BiSc$_{3}$S$_{6}$(001) slab (P2$_{1}$/m, #11), Sc-terminated, with S beneath; r2SCAN; tensile surface stress averaged over directions -0.6 N/m
hexagonal Ge$_{2}$Sb$_{2}$Te$_{5}$(10$\bar{1}$0) slab (P$\bar{3}$m1, #164), terminated by a half layer of Ge$_{2}$Te, with SbTe$_{2}$ beneath; r²SCAN+rVV10; tensile surface stress averaged over directions 1.1 N/m
Hf$_{2}$Ge(101) slab (I4/mcm, #140), Hf-terminated, with Ge beneath; r2SCAN; tensile surface stress averaged over directions 2.4 N/m
LaFeSi$_{2}$(100) slab (Cmcm, #63), LaFeSi$_{2}$-terminated, with LaFeSi$_{2}$ beneath; r2SCAN; tensile surface stress averaged over directions 1.5 N/m
CsYbS$_{2}$(10$\bar{1}$4) slab (R$\bar{3}$m, #166), S-terminated, with CsYb beneath; r²SCAN+rVV10; tensile surface stress averaged over directions 0.6 N/m
BaMg$_{2}$Ge$_{2}$(001) slab (I4/mmm, #139), terminated by a half layer of Ba, with Ge beneath; r2SCAN; tensile surface stress averaged over directions 0.7 N/m
Al2IrO6 (P42/mnm), (100) surface, ending in O (out of 3 O) over 2 O (out of 3 O) and Al2Ir; r2SCAN; tensile surface stress averaged over directions -0.3 N/m
Ag$_{2}$SbBS$_{4}$(010) slab (Pmn2$_{1}$, #31), terminated by 2 Ag, with 2 S beneath; r2SCAN; tensile surface stress averaged over directions 0.0 N/m
perovskite SrIrO3 (Pnma), (100) surface, ending in half a plane of Ir2O2 over Sr, 2 O, 2 O, Sr and Ir2O2; r2SCAN; tensile surface stress averaged over directions 0.6 N/m
CaMnSn (P4/nmm), (001) surface, ending in Ca over Sn; r2SCAN; tensile surface stress averaged over directions 0.5 N/m
CaGa$_{2}$As$_{2}$(10$\bar{1}$4) slab (R$\bar{3}$m, #166), Ga-terminated, with CaAs$_{2}$ beneath; r2SCAN; tensile surface stress averaged over directions 0.4 N/m
UPb (I41/amd), (001) surface, ending in UPb over UPb; r2SCAN; tensile surface stress averaged over directions 0.7 N/m
ordered W$_{0.5}$Mo$_{0.5}$(100) slab (P4/nmm, #129), WMo-terminated, with WMo beneath; r2SCAN; tensile surface stress averaged over directions 3.7 N/m
BaPt$_{3}$(10$\bar{1}$1) slab (R$\bar{3}$m, #166), terminated by a half layer of Pt, with Pt and Ba beneath; r2SCAN; tensile surface stress averaged over directions 1.1 N/m
CuIrF6 (P-1), (10-1) surface, ending in half a plane of F over 2 F, CuIr, 2 F, 2 F, 2 F, CuIr, 2 F, 2 F, 2 F, CuIr, 2 F and 2 F; r2SCAN; tensile surface stress averaged over directions 1.4 N/m
TaSi (Immm), (110) surface, ending in Si over 2 Ta; r2SCAN; tensile surface stress averaged over directions 0.7 N/m
PtIn(010) slab (C2/m, #12), PtIn-terminated, with PtIn beneath; r2SCAN; tensile surface stress averaged over directions 2.4 N/m
ScRhGa$_{2}$(010) slab (Cmcm, #63), Sc-terminated, with 2 Ga beneath; r2SCAN; tensile surface stress averaged over directions 0.4 N/m
SrBr2·H2O (Pnma), (100) surface, ending in Br over BrH; r2SCAN; tensile surface stress averaged over directions 0.6 N/m
Sc5ZrIn6 (Immm), (123) surface, ending in Sc5ZrIn6 over Sc5ZrIn6; r2SCAN; tensile surface stress averaged over directions 1.2 N/m
SnTe$_{2}$(100) slab (Pbca, #61), Te-terminated, with Sn beneath; r²SCAN+rVV10; tensile surface stress averaged over directions 0.6 N/m
TaTe$_{4}$(100) slab (P4/mcc, #124), Te-terminated, with Te and Ta beneath; r²SCAN+rVV10; tensile surface stress averaged over directions 0.7 N/m
K$_{2}$HgCl$_{4}$·H$_{2}$O(101) slab (Pbam, #55), K-terminated, with KH beneath; r2SCAN; tensile surface stress averaged over directions 0.2 N/m
rocksalt HgSe(210) slab (Fm$\bar{3}$m, #225), terminated by a half layer of HgSe, with HgSe beneath; r2SCAN; tensile surface stress averaged over directions 0.5 N/m
ScAsO$_{4}$(001) slab (Cmcm, #63), terminated by a half layer of Sc, with O beneath; r2SCAN; tensile surface stress averaged over directions -0.7 N/m
Ba$_{7}$Sr$_{4}$Ca(310) slab (C2/m, #12), Ba$_{7}$Sr$_{4}$Ca-terminated, with Ba$_{7}$Sr$_{4}$Ca beneath; r2SCAN; tensile surface stress averaged over directions 0.0 N/m
Pd$_{2}$Al(100) slab (Pnma, #62), Pd-terminated, with Pd beneath; r2SCAN; tensile surface stress averaged over directions 0.8 N/m
Y$_{2}$RhSi$_{2}$(20$\bar{1}$) slab (C2/m, #12), Y-terminated, with YSi beneath; r2SCAN; tensile surface stress averaged over directions 1.6 N/m
post-perovskite CaIrO$_{3}$(011) slab, terminated by 2 O, with O beneath; r2SCAN; tensile surface stress averaged over directions 1.5 N/m
GdCu$_{2}$Si$_{2}$(001) slab (I4/mmm, #139), terminated by a half layer of Gd, with Si beneath; r2SCAN; tensile surface stress averaged over directions 0.5 N/m
ZrIrSn (P-62m), (10-10) surface, ending in Zr over Ir; r2SCAN; tensile surface stress averaged over directions 1.7 N/m
dysprosium iron germanide (DyFe2Ge2) (I4/mmm, no. 139), (103) surface plane, outermost layer Fe, subsurface Ge; r2SCAN; tensile surface stress averaged over directions 0.8 N/m